We ran r²SCAN on a Zn atom (bonded to 4 O; to 5 O without the defect; 2.59 Å from the defect) at an O vacancy (charge +2; the missing O was bonded to 2 In and 2 Zn; nearest metals Zn at 2.0 Å, In at 2.2 Å, In at 2.5 Å, Zn at 2.6 Å and Ga at 3.1 Å) in InGaZnO₄ in the amorphous state (remark: such values missed their lab check; a learned potential made the glass; includes a lasting rearrangement of the glass) and found that its quadrupole coupling C_Q of ⁶⁷Zn is -15.1 MHz and its field-gradient asymmetry η is 0.81.